DFT results

Tl2Ca2O5 (#36), temperature: 300
functional: HSE06
κL along c at 300 K (HSE06, phonon BTE): 2.02 W/(m K)